DFT results

At the r²SCAN+rVV10 with HSE06 band edges level, vanadium substituting for cadmium in cubic CdMg$_{3}$Te$_{4}$ (No. 215) (atomically ordered alloy) (remark: such peaks were too low in GaN; this method missed its lab check on levels) shows a peak emission energy E$_{em}$ for electron capture at charge +1 (if radiative) of 1.18 eV.

According to r²SCAN with HSE06 band edges, gold substituting for aluminum in luzonite AlGa$_{3}$As$_{4}$ (No. 215) (atomically ordered alloy) (remark: such peaks were too low in GaN) has a free-to-bound emission peak (radiative hole capture, initial q = -2) of 0.73 eV.